First-principles data

Q: What does OFR2 give for MnNi5 in P-6m2 (remark: doubtful)?
A: The formation energy is 0.0 eV per atom.

Task: estimate the MACE-MPA-0 (machine-learned potential) result for WPtRh in I4mm.
Answer: formation energy -0.3 eV per atom

Q: What does r²SCAN-L give for ordered Hf0.5Ti1.5Ga in P-3m1 (remark: doubtful: it includes the strain energy of another functional's geometry)?
A: The formation energy is -0.4 eV per atom.

Task: estimate the HSE result for In4As3Bi in P-43m.
Answer: formation energy -0.3 eV per atom

Task: estimate the GGA-PBEsol result for HfNiSi in I4/mmm.
Answer: formation energy -0.9 eV per atom

Q: What does SCAN give for AgAlSiO4 in I-4?
A: The formation energy is -2.6 eV per atom.

Task: estimate the r²SCAN result for YGaSi2 in P4/mmm.
Answer: formation energy -0.3 eV per atom

Q: What does RPA@r²SCAN give for Ca2In2O5 in I-42m?
A: The formation energy is -2.3 eV per atom.

Task: estimate the HSE result for La2PtCuN in P4/mmm.
Answer: formation energy -0.9 eV per atom

Task: estimate the revTPSS result for Ge2Y2S5 in P-3m1 (remark: doubtful: it includes the strain energy of another functional's geometry).
Answer: formation energy -1.2 eV per atom

Task: estimate the optB88-vdW result for MgSnAsSb in R3m.
Answer: formation energy -0.3 eV per atom

Q: What does r²SCAN give for Ba2MgPd in R3m?
A: The formation energy is -0.3 eV per atom.

Q: What does rev-vdW-DF2 give for Mo3TeS2Se3 in Cm (remark: doubtful: it includes the strain energy of another functional's geometry)?
A: The formation energy is -0.7 eV per atom.

Q: What does GGA-PBEsol give for W2NiSi in P4/mmm?
A: The formation energy is 0.0 eV per atom.

Task: estimate the SevenNet-l3i5 (machine-learned potential) result for Ti3Pd5 in P4/mmm.
Answer: formation energy -0.6 eV per atom

Q: What does r²SCAN give for Li2ZrO3 in Cmmm (remark: doubtful: the cell isn't fully relaxed)?
A: The formation energy is -3.0 eV per atom.
As measured, Li2ZrO3 (C2/c) has a formation enthalpy of -3.0405 eV/atom (298.15 K).

Task: estimate the HSE result for Zr3S2Se3Te in P3m1 (remark: doubtful: it includes the strain energy of another functional's geometry).
Answer: formation energy -1.5 eV per atom

Task: estimate the GGA-PBEsol result for BaMg2As2O8 in R-3.
Answer: formation energy -2.2 eV per atom

Q: What does PET-OMat-S (machine-learned potential) give for CsRbZnS in F-43m?
A: The formation energy is -0.5 eV per atom.

Task: estimate the GGA-PBEsol result for half-Heusler TaRhSn.
Answer: formation energy -0.5 eV per atom

Q: What does LDA give for CaAsPN4 in Cc (remark: doubtful: it includes the strain energy of another functional's geometry)?
A: The formation energy is -0.7 eV per atom.

Task: estimate the SevenNet-l3i5 (machine-learned potential) result for SnPbGe2Si8 in P1.
Answer: formation energy 0.1 eV per atom

Q: What does SCAN+rVV10 give for Hf2Pt3 in I4/mmm?
A: The formation energy is -1.3 eV per atom.

Q: What does r²SCAN give for Sr2YAuO6 in Fm-3m?
A: The formation energy is -2.3 eV per atom.

Q: What does SevenNet-0 (machine-learned potential) give for MgCd2BeS4 in Pm?
A: The formation energy is -0.8 eV per atom.

Task: estimate the GGA-PBEsol result for YCu3Al2 in P6/mmm.
Answer: formation energy -0.4 eV per atom

Task: estimate the r²SCAN result for ZrPdAl2 in Cmcm.
Answer: formation energy -0.8 eV per atom

Task: estimate the GGA-PBEsol result for K3SbTe3 in R3m.
Answer: formation energy -0.7 eV per atom

Task: estimate the LDA result for ordered Ag2HgSiTe2.5Se1.5 in P1 (remark: doubtful: it includes the strain energy of another functional's geometry).
Answer: formation energy -0.1 eV per atom

Task: estimate the OFR2 result for AgSn in P2/m (remark: doubtful: it includes the strain energy of another functional's geometry).
Answer: formation energy 0.1 eV per atom

Q: What does GGA-PBEsol give for NiVP2 in P63/mmc?
A: The formation energy is -0.7 eV per atom.

Task: estimate the rMS-RPBEl result for NbTiSi2 in Pmn2_1 (remark: doubtful: it includes the strain energy of another functional's geometry).
Answer: formation energy -0.7 eV per atom